DFT results

| compound | symmetry | case | theory | result |
|---|---|---|---|---|
| orthorhombic perovskite NdCoO$_{3}$(012) surface | - | without spin polarization | r2SCAN meta-GGA | surface energy 1.95 J/m2 |
| MgBe$_{2}$(PO$_{4}$)$_{2}$ | P$\bar{3}$ | - | r2SCAN meta-GGA | bulk modulus 130 GPa |